First-principles data

Calculations on randomly placed Al atoms on Nb sites in Al3Nb in I4/mmm (D022 structure, 6.2 per 100 lattice sites, or 25% of the Nb sites) with PBEsol yield an electronic density of states at the Fermi energy, N(E_F) of 0.29 states/(eV atom).
Calculations on As substituting for Zr in ordered Hf0.5Zr0.5O2 in P2_1 (an ordered alloy) with r2SCAN with HSE06 band edges (remark: the host's gap may be too narrow; this method missed its lab check) yield a (1+/1-) transition level above the valence band of 2.42 eV and a (1+/1-) transition level below the conduction band of 3.28 eV.
With transition-state theory on optB88-vdW//r2SCAN+rVV10 (no better than guessing on published processes), we obtain for the initial uptake of tricarbonyl(2,3-dimethylbutadiene)ruthenium after the inhibitor (dimethylamino)trimethylsilane (100 Pa; a full layer wherever it stays) on bare Ru(0001) versus amorphous Si3N4 with 4.3 NH2 and 4.3 NH per nm² (precursor at 10 Pa) (remark: r2SCAN+rVV10 missed its lab check on sticking probabilities; first steps on ideal surfaces, not a film's selectivity; one patch of a glass that a learned potential made; the slab has a lower form; this approach missed its lab check on selectivity; uptake on Ru(0001) is rough) a log10 uptake rate on Ru(0001) minus log10 uptake rate on Si3N4 at 150 °C of 1.0, a log10 uptake rate on Ru(0001) minus log10 uptake rate on Si3N4 at 250 °C of 0.4 and a log10 uptake rate on Ru(0001) minus log10 uptake rate on Si3N4 at 350 °C of 0.0.
With B2GP-PLYP-D3(BJ)//ωB97X-D3(BJ), we obtain for the gas-phase dissociative ionization e⁻ + Si(SiMe3)Cl2 → Si(SiMe3)Cl⁺ + Cl + 2 e⁻ (remark: not checked against measurements) a thermochemical reaction threshold ΔE(0 K) of 11.03 eV.
With rev-vdW-DF2, we obtain for the reaction CH3CH2CH3* → CH3CH2CH2* + H* on Al-terminated Al3Ti(110) (remark: this method missed its lab check) an E_a from the adsorbed reactant of 1.65 eV and a TS energy vs. gas-phase reactant of 1.37 eV.
Calculations on CH3CNCH2 adsorbate on Ni-terminated δ-Ni2Si(100) (lattice axes b < a < c) with rev-vdW-DF2 (remark: this method missed its lab check) yield a reaction energy to form it from the gases CH4, NH3 and H2 of 3.19 eV.
Calculations on the reaction Mo(CO)6 → Mo(CO)5* + CO at a full inhibitor layer of trichloro(propyl)silane (bound by Si(nPr)Cl3 + H* → SiC3H7Cl2* + HCl; 2.7 per nm²), less one molecule per cell, on amorphous Al2O3 with 7.2 OH/nm² (1.11 nm² cell) with HSE06-D3(BJ)//r2SCAN+rVV10 (remark: not checked against measurements; one patch of a glass that a learned potential made; the slab has a lower form) yield a ΔE, separated reactants → adsorbed products of -0.01 eV.
Calculations on an In atom (bonded to 6 O at 2.06 to 2.47 Å) in a-In–Ga–Zn–O with cation ratio In:Ga:Zn = 4:1:1 (defect-free, quenched sample 4) with r2SCAN with semicore states (remark: such values missed their lab check, which had only other elements; a learned potential made the glass) yield a ¹¹⁵In C_Q of 217 MHz.
With scalar-relativistic LDA, we obtain for the Si + Mn system (two neutral atoms in free space) (lowest electronic state found, relative to the separate atoms) (remark: not checked against measurements) an interaction energy at a separation of 0.45 Å of 969.4 eV, an interaction energy at a separation of 0.5 Å of 716.4 eV, an interaction energy at a separation of 0.6 Å of 418.5 eV, an interaction energy at a separation of 0.7 Å of 259.7 eV, an interaction energy at a separation of 0.8 Å of 158.9 eV and an interaction energy at a separation of 0.9 Å of 94.34 eV.
Calculations on the reaction La-O + H2O → La-OH + H-O of one molecule with one La-O bond in a-La2Si2O7 (mean over 3 typical bonds) with rev-vdW-DF2 on r2SCAN+rVV10 geometries (remark: the same calculation in r2SCAN+rVV10 missed its lab check on reaction energies; a learned potential made the glass; the search is unsure in glasses with a metal; many such bonds gave no path; at some sites the attacked bond doesn't fully break) yield a reaction energy relative to the gas-phase molecule and the pristine glass (negative = exothermic) of 0.00 eV.
Calculations on the reaction GeH4 → GeH3* + H* (dissociative adsorption) on unpassivated Ir(111) surface (1.02 nm² cell) with r2SCAN+rVV10 (remark: other bonds change too) yield a zero-point vibrational energy (ZPVE) correction to the reaction energy of the product relative to the separated reactants of -0.07 eV.
With scalar-relativistic r2SCAN, we obtain for the Kr + Bi system (two neutral atoms in free space) (lowest electronic state found) a highest occupied one-electron energy level at an internuclear separation of 1.4 Å of -3.26 eV, a highest occupied one-electron energy level at an internuclear separation of 1.5 Å of -3.27 eV, a highest occupied one-electron energy level at an internuclear separation of 1.6 Å of -3.29 eV, a highest occupied one-electron energy level at an internuclear separation of 1.8 Å of -3.37 eV, a highest occupied one-electron energy level at an internuclear separation of 2 Å of -3.47 eV and a highest occupied one-electron energy level at an internuclear separation of 2.2 Å of -3.58 eV.
Calculations on O vacancy near the amorphous HfO2/amorphous InGa3Zn2O8 interface (0.2 Å into the amorphous HfO2 from interface 1, total charge 0, reaction: the O vacancy + H2 → 2 H on its cations) with r²SCAN (remark: one path at one site in one model; the products have a lower arrangement; not checked against measurements) yield a final-state energy relative to the isolated neutral site and gas-phase H2 of 0.39 eV.
Calculations on the reaction HfCl4 → HfCl3* + Cl* at a full inhibitor layer of (dimethylamino)trimethylsilane (bound by SiMe3(NMe2) → SiC5H14N* + ½ H2; 0.9 per nm²) on pristine NiSi(010) in the Pnma setting, where b is the smallest lattice parameter (1.13 nm² cell) with r2SCAN+rVV10 (remark: the slab has a lower form) yield a q_Bader of the reacting Hf atom at the transition state of 2.11 e and a q_Bader of the reacting Cl atom at the transition state of -0.68 e.
Calculations on P substituting for Si adjacent to O in an interstitial position in 4H-SiC in P6_3mc (4H polytype, charge +1, on the Si site with 4 C at 1.88 to 1.89 Å and the C site with 4 Si at 1.88 to 1.90 Å) with r²SCAN (remark: such values missed their lab check) yield an initial-state ΔBE(Si 2p) vs. defect-free crystal (single atom at r = 3.5 Å from defect center) of 0.35 eV, an initial-state ΔBE(C 1s) vs. defect-free crystal (single atom at r = 3.6 Å from defect center) of 0.36 eV, an initial-state ΔBE(C 1s) vs. defect-free crystal (single atom at r = 3.7 Å from defect center) of 0.41 eV, an initial-state ΔBE(Si 2p) vs. defect-free crystal (single atom at r = 3.9 Å from defect center) of 0.53 eV and an initial-state ΔBE(Si 2p) vs. defect-free crystal (single atom at r = 4.2 Å from defect center) of 0.32 eV.
Calculations on H⁺ dissociation from C5H12NO2S⁺ (the conjugate acid of C5H11NO2S) in aqueous medium (ligand, in any protonation state: L-methioninate) with DLPNO-CCSD(T)/CBS//B3LYP-D4 plus ωB97M-V/SMD solvation with no outer waters and a literature proton hydration energy (remark: the same calculation in ωB97M-V/SMD missed its lab check; the method's mean absolute error on like measurements is 3.2 log units) yield an acid ionization constant (pK_a) at 25 °C of 2.7.
Calculations on the gas-phase reaction B(OiPr)3 → BH(OiPr)2 + Me2CO with r2SCAN-D4//PBE0-D3(BJ) (remark: not checked against measurements) yield a Δ‡H at 298 K (one step) of 259.4 kJ/mol.
Calculations on CH3(ads) → CH2(ads) + H(ads) on Al-terminated Al3Ta(110) with r2SCAN+rVV10//rev-vdW-DF2 (remark: the same calculation in rev-vdW-DF2 missed its lab check) yield an E_a from the adsorbed reactant of 1.48 eV.
With ωB97X-D3(BJ), we obtain for gaseous OsO2⁻ (doublet, anion of: osmium dioxide) an Os–O interatomic distance (central atom to ligand) of 1.719 Å and a θ_O-Os-O of 152 deg.
Calculations on the reaction CHC(O)O* + O* → CC(O)O* + OH* on Mo(110) with harmonic transition-state theory on rev-vdW-DF2 (remark: this method missed its lab check on barriers) yield a log10 of the forward rate coefficient in s⁻¹ per surface site at 200 °C, for unit coverages of the reactants of -1.5, a log10 of the forward rate coefficient in s⁻¹ per surface site at 300 °C, for unit coverages of the reactants of 1.0, a log10 of the forward rate coefficient in s⁻¹ per surface site at 400 °C, for unit coverages of the reactants of 2.7 and a log10 of the backward rate constant in site⁻¹ s⁻¹ at 300 °C and unit coverages of 9.1.
Calculations on a Zn atom (bonded to 4 O; 3.42 Å from the defect) at an O vacancy holding one H (charge +1; as H on metal; the missing O was bonded to 1 Ga and 3 Zn; nearest metals Ga at 1.8 Å, Zn at 1.9 Å, Zn at 2.4 Å, Zn at 3.0 Å and Zn at 3.2 Å) in amorphous Ga-Zn-O with Ga:Zn = 1:2 with r²SCAN (remark: not checked against measurements; a learned potential made the glass; without the cell's charged background, about 0.2 eV higher per unit of positive charge; with the core hole its sign may differ) yield an initial-state zinc 1s core-electron binding energy minus its mean value in the film without defects of 0.11 eV and an initial-state zinc 1s core-electron binding energy minus that of the same atom without the defect of 0.24 eV.
Calculations on the gas-phase ligand exchange Rh(cod)Cp + Al(CH3)3 → Rh(CH3)(cod) + Al(CH3)2Cp (cod: 1,5-cyclooctadiene) with PBE0-D3(BJ)//ωB97X-D3(BJ) (remark: not checked against measurements) yield a Δ_rH(298 K) of 147.0 kJ/mol.
With r²SCAN, we obtain for Re on Si's site in alpha-quartz SiO2 in P3221 (net spin 4 μB at charge -1 and 3 μB at charge -2, in a metastable form at charge -2) (remark: the spin is unsure; a lower electronic state was found; such values missed their lab check) a lattice relaxation energy in charge state -1, starting from the relaxed structure of charge state -2 of 2.77 eV and a lattice relaxation energy in charge state -2, starting from the relaxed structure of charge state -1 of 1.18 eV.
Calculations on a Ga atom (bonded to 4 O; 3.45 Å from the defect) at an O vacancy (charge 0; the missing O was bonded to 1 In and 3 Zn; nearest metals In at 1.6 Å, Zn at 1.8 Å, Zn at 2.2 Å, Zn at 2.6 Å and In at 3.2 Å) in amorphous InGaZnO4 with LAK on r2SCAN geometries (remark: such values missed their lab check; a learned potential made the glass) yield a C_Q (e²qQ/h) of ⁷¹Ga of 17.9 MHz.
With r2SCAN+rVV10, we obtain for the etch step (*O)2(*SiH)SiH + HCl(g) → (*O)2SiHCl + *SiH2 (HCl breaking the Si-Si dimer bond; O inserted in two of its back bonds) on Si(100)-(2×1) slab fully H-capped at the dimers, one H per dimer atom (1.18 nm² cell) an interatomic Si-Cl distance in the activated complex (bond made by the reaction) of 2.76 Å, an interatomic Si-H distance in the activated complex (bond made by the reaction) of 1.76 Å, a Cl-H separation at the saddle point (bond broken in the reaction) of 1.74 Å, a Si···Si separation in the transition state, a bond that is broken of 2.81 Å and a lower bound on the magnitude of the transition-state imaginary frequency of 690 cm-1.
Calculations on the gas-phase silylation Zn(C2H5)2 + Si2H6 → Zn(C2H5)(SiH3) + SiH3CH2CH3 with CCSD(T)//ωB97X-D3(BJ) (remark: not checked against measurements; its basis overbinds saddles with such heavy atoms, so the barrier is probably too low) yield a ΔH‡ (298 K, singlet path, vs. separated reactants) of 137.0 kJ/mol.
Calculations on the process MnO(g) + e⁻ → Mn⁺(g) + O(g) + 2e⁻ with r2SCAN-D4//ωB97X-D3(BJ) (remark: not checked against measurements) yield a thermochemical reaction threshold ΔE(0 K) of 11.78 eV.
With HSE06 on r2SCAN+rVV10 geometries, we obtain for Al-doped monoclinic Hf0.5Zr0.5O2 (P21/c) with Al on 6.25% of cation sites and charge-compensating vacancies on 1.56% of O sites (clamped to the polar phase's (001) plane at +2% biaxial strain, in its own lowest orientation, one quasi-random Hf15Zr15Al2O63 cell) (remark: not checked against measurements) a HOMO energy relative to the polar Pca2_1 film, anion-aligned of 0.09 eV and a ΔE_CBM vs polar Pca21 film (anion alignment) of 0.46 eV.
With PBEsol on rescaled r2SCAN geometries, we obtain for H trapped at a vacancy in Re in P63/mmc (vacancies in equilibrium, under 1 bar of H2, if no compound forms) (remark: not checked against measurements) a log₁₀ solubility of H (H/host atomic ratio) at 100 °C of -44.2, a log₁₀ solubility of H (H/host atomic ratio) at 400 °C of -25.9 and a log₁₀ solubility of H (H/host atomic ratio) at 800 °C of -17.5.
With r²SCAN, we obtain for F substituting for O in HfO2 in Pca2_1 (on the O site with 3 Hf neighbours at a mean 2.10 Å, net spin 1 μB at charge 0 and 0 μB at charge -1, in a metastable form at charge 0) (remark: one charge is never the lowest (negative U); from an extrapolated curve; such values missed their lab check) a lattice relaxation energy in charge state -1, starting from the relaxed structure of charge state 0 of 0.81 eV and a Huang–Rhys factor in charge state -1, starting from the geometry of charge state 0 of 30.
Calculations on an O atom (bonded to 2 In and 1 Ga; 3.72 Å from the defect) at an O vacancy (charge 0; the missing O was bonded to 1 In, 1 Ga and 1 Zn; nearest metals Ga at 1.4 Å, Zn at 2.0 Å, In at 2.0 Å, In at 3.3 Å and Zn at 3.4 Å) in amorphous In-Ga-Zn oxide (In:Ga:Zn = 2:3:1) with HSE06 on r2SCAN geometries (remark: such values missed their lab check; a learned potential made the glass) yield a C_Q(¹⁷O) of 4.93 MHz.
Calculations on interstitial H in wurtzite GaN in P63mc (charge 0, spin 1/2, about C3v symmetry, nucleus: H with 3 Ga at 2.05 Å and 3 N at 2.14 Å, part of the defect and with the most spin) with PBEsol on HSE06 geometries (remark: this charge is never the stable one) yield an A_iso(¹H) of 999 MHz, a T(¹H) (A∥ = A_iso + 2T) of 0.57 MHz and a spin density integrated over the atom's Voronoi cell of 0.498 electrons.